{"compound": "diamond cubic Sn(001) slab", "system": "hydrogen-terminated film, 8.2 Å thick", "method": "PBEsol+D3", "conduction band minimum below the vacuum level [eV]": 4.0}
{"compound": "LuYO3", "space_group": "P3m1", "system": "(11-20) surface, 3.6 Å film", "method": "BLYP", "conduction band minimum below the vacuum level [eV]": 1.8}
{"compound": "AlAs", "system": "(110)-oriented slab, ~8 Å thick", "method": "BLYP", "conduction band minimum below the vacuum level [eV]": 3.9}
{"compound": "Bi2PbTe4", "system": "two-dimensional crystal", "method": "r2SCAN", "conduction band minimum below the vacuum level [eV]": 4.3}
{"compound": "PtS2Se2Sn", "system": "two-dimensional crystal", "method": "PBEsol", "conduction band minimum below the vacuum level [eV]": 4.7}
{"compound": "AlAs3GaIn", "system": "(100)-oriented slab, film thickness ca. 8 Å, Miller indices {100} in the underlying tetragonal lattice, P substitution at the outermost As positions", "method": "HSE06@PBE", "conduction band minimum below the vacuum level [eV]": 3.9}
{"compound": "Ga2NP", "space_group": "P3m1", "system": "(11-20) surface, 5.3 Å film", "method": "optB88-vdW", "conduction band minimum below the vacuum level [eV]": 4.8}
{"compound": "CdSn2O3", "space_group": "C2/m", "system": "(100) surface, 13.7 Å film", "method": "PBE0@PBE", "conduction band minimum below the vacuum level [eV]": 2.4}
{"compound": "ordered Hf0.5Ti0.5O2(100) slab", "space_group": "I-4m2", "system": "slab thickness = 3.9 Å", "method": "PBE", "conduction band minimum below the vacuum level [eV]": 3.4}
{"compound": "BSb", "system": "Al_{B} in a sheet, 1-in-16 replacement", "method": "PW91", "remark": "doubtful", "conduction band minimum below the vacuum level [eV]": 3.9}
{"compound": "Ba2PCl", "space_group": "R-3m", "system": "(11-20) surface, 4.6 Å film", "method": "PBE", "conduction band minimum below the vacuum level [eV]": 0.5}
{"compound": "TlI", "space_group": "Cmcm", "system": "sheet, 2 layers", "method": "LDA", "conduction band minimum below the vacuum level [eV]": 3.0, "measured": "TlI (Cmcm): electron affinity 3 eV (p-type)"}